First-principles data

Within HSE06 hybrid DFT, Sc₂AuGa₃ [P3m1, #156] is found to have a volume of 18.4 A^3/atom.
Within DFT (PBEsol), Sc₂AuAg [P4/mmm, #123] is found to have a volume of 19.1 A^3/atom.
Pt₂P₃N [P2₁, #4] was studied in MACE-MPA-0 (machine-learned potential), where its min. optical phonon freq. at Γ (imag. as negative) equals 91.64 cm-1.
ordered Cd₀.₈Hg₀.₂Te [R3m, #160] was studied in r2SCAN meta-GGA (remark: without LO-TO splitting), where its ω_max(Γ) equals 157 cm-1.
TiPtO₄ [I4₁md, #109] was studied in vdW-DF-C09, where its effective mass of electrons equals 0.91 m_e.
Within rVV10, C₂H₃AgClN [P2₁/m, #11] is found to have a volume of 13.5 A^3/atom.
Within DFT-LDA, W₄Ru [I4/mmm, #139] (remark: doubtful: it includes the strain energy of another functional's geometry) is found to have a formation energy per atom of 0.19 eV/atom.
Au₃TaSe₄ [P4̄3m, #215] was studied in DFT (PBEsol), where its effective mass of electrons equals 0.17 m_e.
Mo₂Ru₄IrAl [R3̄m, #166] was studied in HSE06 hybrid DFT, where its formation energy per atom equals -0.25 eV/atom.
K₂Pd₃Se₄ [Fmmm, #69] was studied in DFT (PBEsol), where its polycrystalline shear wave velocity equals 1.250 km s⁻¹ and its Debye temperature derived from elastic moduli equals 143.0 K.
Within mBEEF, TaTiMo₂P₄ [Pmm2, #25] is found to have a formation energy per atom of -0.79 eV/atom.
Ca₃BSbO₃ [P6₃/mmc, #194] was studied in DFT (PBEsol), where its C13 equals 28.65 GPa, its C33 equals 103.1 GPa, its C44 equals 35.43 GPa, its ν_VRH equals 0.227, its longitudinal sound velocity vl (polycrystalline) equals 5.939 km s⁻¹ and its polycrystalline shear wave velocity equals 3.529 km s⁻¹.
PtPd2Al [I4/mcm] was studied in DFT (PBEsol), where its formation energy per atom equals -0.68 eV/atom.
Within WC, NbNi₄ [I4/m, #87] is found to have a density of states within about 0.2 eV of the Fermi energy of 1.190 states/eV per atom.
Within PET-OMat-S+D3(BJ) (machine-learned potential), InAlS₃ [R3m, #160] (+0.75% equibiaxial strain in (0001)) is found to have a volume of 21.7 A^3/atom.
MgHgC4N4S4 [I-4] was studied in DFT (PBEsol) (remark: without LO-TO splitting), where its ω_max(Γ) equals 2158 cm-1.
CsNaAsH [P3m1, #156] was studied in PET-OMat-S (machine-learned potential), where its min. optical phonon freq. at Γ (imag. as negative) equals 52.45 cm-1.
Within DFT (PBEsol), ordered Cs₀.₅K₁.₅Se [P4̄m2, #115] is found to have a reciprocal of the direction-averaged inverse hole effective mass of 1.989 m_e, an arithmetic mean of the Voigt and Reuss shear moduli of 6.32 GPa, an E_Hill of 16.78 GPa, a C11 of 25.24 GPa and a C12 of 13.37 GPa.
RbAgH3 [I4/mmm] was studied in HSE06 hybrid DFT (remark: without LO-TO splitting), where its ω_max(Γ) equals 1756 cm-1.
HfPtSe₃Te [P3m1, #156] (+0.75% equibiaxial strain in (0001)) was studied in r2SCAN+D3(BJ) (remark: doubtful: the gap is so narrow that the bands may be crossed or inverted), where its computed smallest valence-to-conduction band gap at the same k-point equals 0.838 eV.
Within HSE06 hybrid DFT, Sc₄AlIn₃O₁₂ [P1̄, #2] is found to have a volume of 11.2 A^3/atom.
Within HSE03, Pd₃Cu [Pmmm, #47] (remark: without LO-TO splitting) is found to have an ω_max(Γ) of 216 cm-1.
Within vdW-DF-C09, BaPdGe3 [I4mm] is found to have a formation energy per atom of -0.67 eV/atom.
Within DFT-LDA, La₆Al₂NO [Fm3̄m, #225] is found to have a volume of 24.4 A^3/atom.
LaY₂NO₂ [P3̄m1, #164] was studied in DFT (PBEsol) (remark: without LO-TO splitting), where its ω_max(Γ) equals 479 cm-1.
Within DFT (PBEsol), CdMg₆S₇ [R3m, #160] is found to have a bulk modulus B of 58 GPa.
TlTeS [P1, #1] was studied in r2SCAN+SOC, where its effective mass of electrons equals 0.31 m_e.
SnTe [R-3m] (+1.5% biaxial strain in the (0001) plane, other dimensions held) was studied in r2SCAN+rVV10, where its energy relative to the unstrained structure equals 4.335 meV per atom and its mean in-plane normal stress in the tension-positive convention equals 1.343 GPa.
InGa2P3 [I-4m2] (+2.4% biaxial strain in the (001) plane, other dimensions held) was studied in PBEsol+D3, where its computed smallest valence-to-conduction band gap at the same k-point equals 0.928 eV.
Within r2SCAN meta-GGA, Cd₂In₂O₅ [R3m, #160] is found to have a cell length a of 3.543 angstrom, a lattice parameter c of 36.47 angstrom, a D_calc of 6.718 g/cm³ and an average nearest-neighbour interatomic distance of 2.157 angstrom.
Within DFT (PBEsol), BaRhNiGa₂ [I4̄m2, #119] is found to have a C33 of 60.68 GPa, a C44 of 42.05 GPa, a direction-averaged Drude plasma frequency of 4.036 eV, a basal-plane Drude plasma energy ħω_p of 3.763 eV, an intraband plasma frequency ωp (E ∥ c) of 4.532 eV and a ⟨ρλ⟩ (orientational average) of 17.93 10⁻¹⁶ Ω m².
TeSO₆ [R3̄, #148] was studied in TASK, where its effective mass of electrons equals 0.63 m_e.